DFT results

Crystal & Case & Theory & Result \\
\hline
B in place of Al at the 180° domain wall on (10-10) in wurtzite AlN & the zigzag inversion boundary IDB*, at +4% biaxial strain across the polar axis, charge 0, one defect per 94 Å² of wall & r2SCAN+rVV10 & shortest bond of B (at its best place at the wall) 1.60 Å; Bader charge of B (at its best place at the wall) 2.14 e; shortest bond of B (in its preferred domain) 1.60 Å; Bader charge of B (in its preferred domain) 2.12 e \\
substitutional B–Sc pair on Al sites at the 180° (10$\bar{1}$0) domain wall of wurtzite AlN & zigzag inversion domain boundary IDB*, charge state 0, defect at fractional coordinates (0.333, 0.667, 0) and (-0.333, 0.333, -0.5) of the non-polar parent cell, one defect per 93 Å² of wall & r2SCAN+rVV10 & shortest bond of B (at its best place at the wall) 1.58 Å; Bader charge of B (at its best place at the wall) 2.20 e; shortest bond of Sc (at its best place at the wall) 2.03 Å; Bader charge of Sc (at its best place at the wall) 1.89 e; shortest bond of B (in its preferred domain) 1.59 Å; Bader charge of B (in its preferred domain) 2.18 e \\